## coloradoite (mercuric telluride)
r²SCAN+rVV10 results
net magnetization: 0.00 μ_B/atom

## CuHg2GaTe4 [No. 82], (103) surface plane
r²SCAN+rVV10 results
surface energy σ: 0.44 J/m^2

## chalcopyrite cadmium silicon arsenide, (110) surface plane
r²SCAN results
ionisation energy: 5.43 eV

## RbCoMn2O6 [P-31m]
r²SCAN+U results
ΔH_f: -1.81 eV/atom